First-principles data

| Crystal | Case | Theory | Length of the Ga-H bond before it breaks [Å] |
|---|---|---|---|
| otherwise clean GaP(110) surface | reaction H* → H(g) (desorption of a radical) at a surface Ga atom, a neighbouring P bears nothing, 1.25 nm² cell | r2SCAN+rVV10 | 1.55 |